DFT results

ωB97M-V/SMD//B3LYP-D4 predicts that the intermediate on the aqueous H2O2 oxidation pathway for the In-P bond of the In(OH)2(H2O)-PH2 cluster representing InP (6 further explicit waters, etchant at 1 mol/L, multistep oxidation; at this point: with the bond whole and a new group other than water on the metal) has a Wiberg bond index of the In–P bond to the leaving group of 0.85, a net atomic charge of the indium centre from intrinsic atomic orbitals of 1.30 e and an IAO atomic charge on the departing P atom of -0.31 e.